* monoclinic BaGa2As2 (P21/c, no. 14), -1.2% biaxial strain in the (001) plane: DFT-PBE longest distance from As to its first shell of neighbours 2.599 Å, strain normal to the (001) plane 1.101 %